Computed values

formula	system	theory	remark	mean nearest-neighbor distance of Al [Å]	shortest nearest-neighbor distance of Al [Å]	longest nearest-neighbor distance of Al [Å]	displacement of Al from the lattice site [Å]	mean nearest-neighbor distance of the replaced atom in the undoped host [Å]
Pmc21 MgZnO<sub>2</sub> doped with 2.6×10^21 cm^-3 Al on Mg sites (12.5% substitution)	ordered alloy, periodic array of neutral dopants, at the undoped r2SCAN lattice, site symmetry m	r2SCAN meta-GGA	not checked against measurements	1.794	1.792	1.796	0.02	1.964